Q: What does r²SCAN+SOC give for C8H2I3NO4Pb [P3_1, #144]?
A: The band gap Eg including spin-orbit coupling (r2SCAN) is 2.49 eV.

Task: estimate the r²SCAN result for MgCu2In [Fm-3m].
Answer: real part of the relative permittivity at 633 nm 4.4 and imaginary permittivity ε″ at 633 nm 36